HSE06 on r2SCAN geometries predicts that an O atom (bonded to 2 In and 1 Ga at 1.84 to 2.14 Å) in amorphous InGaZnO4 of low density (5.24 g/cm³) (defect-free, quenched sample 1) (remark: such values missed their lab check; a learned potential made the glass; the sign means little, as η is near 1) has an oxygen-17 quadrupolar coupling C_Q of 4.79 MHz.